Calculated properties

DFT-HSE06 gives MgSe2Te2Zn3 [P3m1, No. 156] ((0001) plane strained biaxially by -3.6%, remaining dimensions unchanged) a mean nearest-neighbor separation of 2.505 Å, a d_min(Te–first shell) of 2.572 Å and a maximum first-shell Te–neighbour separation r_max of 2.735 Å.

DFT-r2SCAN predicts that Au3Br6CsRb2 [C2/m, No. 12] (same cell size and shape as CsK2Au3Br6) has a mean nearest-neighbor separation of 2.650 Å and a mean bond length between the Rb site and its 6 nearest neighbours of 3.366 Å.

DFT-r2SCAN gives ZnN2 [C2/m] (on the lattice of HgN2) a mean nearest-neighbor separation of 1.870 Å.

DFT-r2SCAN predicts that Ca3O6W [C2/m, No. 12] (+3% axial strain along [100] at fixed cross-section) has a mean nearest-neighbor separation of 2.047 Å, a d_min(O–first shell) of 1.931 Å and a maximum first-shell O–neighbour separation r_max of 1.932 Å.

DFT-r2SCAN predicts that AsGaIn2N2 [P3m1, No. 156] (strained +1.5% in shear between [1-100] and [11-20]) has a mean nearest-neighbor separation of 2.132 Å, a d_min(In–first shell) of 2.168 Å and a maximum first-shell In–neighbour separation r_max of 2.230 Å.

DFT-r2SCAN predicts that Cu2HgSSe3Ti [Cm, No. 8] (strained +4.5% in shear between [001] and [010]) has a mean nearest-neighbor separation of 2.369 Å, a d_min(S–first shell) of 2.259 Å and a maximum first-shell S–neighbour separation r_max of 2.607 Å.

DFT-r2SCAN gives MgLa2GeO6 [R-3] (+3% uniaxial strain along [11-20], other dimensions held) a mean nearest-neighbor separation of 2.031 Å, a d_min(O–first shell) of 1.899 Å and a maximum first-shell O–neighbour separation r_max of 2.094 Å.

DFT-r2SCAN gives AlIrS [Pmn21, No. 31] (same cell size and shape as IrGaS) a mean nearest-neighbor separation of 2.354 Å and a mean bond length between the Al site and its 6 nearest neighbours of 2.639 Å.

DFT-r2SCAN gives Au2BO4Sc [I-4, No. 82] (same cell size and shape as Ag2ScBO4) a mean nearest-neighbor separation of 1.763 Å and a mean bond length between the Au site and its 4 nearest neighbours of 2.388 Å.

DFT-r2SCAN gives AgPtTi [I4mm, No. 107] (same cell size and shape as TiNiAg) a mean nearest-neighbor separation of 2.610 Å and a mean bond length between the Pt site and its 9 nearest neighbours of 2.661 Å.

DFT-r2SCAN predicts that IrRbS2 [R-3m, No. 166] (same cell size and shape as CsIrS2) has a mean nearest-neighbor separation of 2.671 Å and a mean bond length between the Rb site and its 6 nearest neighbours of 3.347 Å.

DFT-r2SCAN predicts that GeMg2O4 [Imma, No. 74] (same cell size and shape as Mg2ZrO4) has a mean nearest-neighbor separation of 1.989 Å and a mean bond length between the Ge site and its 6 nearest neighbours of 1.997 Å.